Simulation summary

Q: What does r2SCAN+rVV10 give for a surface Ga atom (bonded to 4 As; 1.6 Å below the surface's top heavy atom; one of 8 alike) of GaAs(100)-(2×2), ending in As dimers with one H each?
A: The distance from Ga to its nearest bonded As neighbour is 2.43 Å and the distance from Ga to its farthest bonded As neighbor is 2.51 Å.